{"compound": "WTiC2", "space_group": "I4_1/amd", "method": "DFT-r2SCAN", "formation energy from the elements [eV per atom]": -0.50}
{"compound": "Ga5Ti7", "space_group": "P4/mmm", "method": "DFT-r2SCAN", "formation energy from the elements [eV per atom]": -0.46}
{"compound": "ScNbC2", "space_group": "P63/mmc", "method": "DFT-r2SCAN", "formation energy from the elements [eV per atom]": -0.63}
{"compound": "NaBeF3 (sodium trifluoroberyllate)", "space_group": "Pnma", "method": "r2SCAN+rVV10", "formation energy from the elements [eV per atom]": -3.31}
{"compound": "Cu5Sc", "space_group": "F-43m", "method": "DFT-r2SCAN", "formation energy from the elements [eV per atom]": -0.17}
{"compound": "VCrNaO4", "space_group": "Cmc2_1", "method": "r2SCAN+U", "formation energy from the elements [eV per atom]": -2.36}
{"compound": "RbCdAuSe2", "space_group": "Cmme", "method": "r2SCAN+rVV10", "formation energy from the elements [eV per atom]": -0.79}
{"compound": "Ga4CdAs4S", "space_group": "R3m", "method": "DFT-r2SCAN", "formation energy from the elements [eV per atom]": -0.52}